Computed values

Calculations on Co2Na4Rb2O5 (#136) with r2SCAN+U yield a mean on site force constant (Rb) of 43 N/m, a mean on site force constant (Na) of 57 N/m, a mean on site force constant (Co) of 236 N/m and a mean on site force constant (O) of 142 N/m.
Calculations on Cs3ZnCl5 (I4/mcm) with r2SCAN+rVV10 yield a mean on site force constant (Cs) of 29 N/m, a mean on site force constant (Zn) of 135 N/m and a mean on site force constant (Cl) of 54 N/m.
Calculations on SrIrGe3 (I4mm) with r2SCAN yield a mean on site force constant (Sr) of 76 N/m, a mean on site force constant (Ir) of 217 N/m and a mean on site force constant (Ge) of 113 N/m.
Calculations on AgInSnSe4 (I-4) with r2SCAN+rVV10 yield a mean on site force constant (Ag) of 48 N/m, a mean on site force constant (In) of 134 N/m, a mean on site force constant (Sn) of 193 N/m and a mean on site force constant (Se) of 114 N/m.
With r2SCAN, we obtain for δ-ULu6O12 a mean on site force constant (Lu) of 243 N/m, a mean on site force constant (U) of 664 N/m and a mean on site force constant (O) of 182 N/m.
With r2SCAN, we obtain for Ga2CuAsSe2 (#119) a mean on site force constant (Cu) of 66 N/m, a mean on site force constant (Ga) of 147 N/m, a mean on site force constant (As) of 189 N/m and a mean on site force constant (Se) of 140 N/m.
With r2SCAN+rVV10, we obtain for PaCl4 (#141) a mean on site force constant (Pa) of 196 N/m and a mean on site force constant (Cl) of 76 N/m.
Calculations on AsP5 (#8) with r2SCAN+rVV10 yield a mean on site force constant (As) of 174 N/m and a mean on site force constant (P) of 183 N/m.